With HSE06 on r2SCAN geometries, we obtain for a Zn atom (bonded to 4 O; 2.62 Å from the defect) at interstitial H (charge -1; as a hydroxyl; nearest metals In at 2.5 Å, Ga at 2.5 Å, Ga at 2.6 Å, Zn at 2.6 Å and In at 3.1 Å) in underdense amorphous InGaZnO4 of density 5.53 g/cm³ (remark: such values missed their lab check; a learned potential made the glass; metals trap two of the electrons, and in HSE06 such forms are almost never as stable as charge +1; includes a lasting rearrangement of the glass) a QCC C_Q for Zn-67 of 24.9 MHz.